Computed values

crystal; symmetry; case; theory; remark; result
hexagonal AlC2HfNb2; P6_3/mmc; Cr substituting for Nb, Cr doping level: 8.33%; PBEsol; -; "electronic density of states near the Fermi level (within about 0.4 eV) 0.341 states/eV per atom; spin polarisation near the Fermi level 8.07 %; cell spin magnetic moment 1.579 Bohr magnetons; maximum local spin moment 1.263 Bohr magnetons"
tetragonal Ba2BiCa2SSb; I4mm; -; rev-vdW-DF2; doubtful; direction-averaged hole mass mh (harmonic mean) 0.186 m_e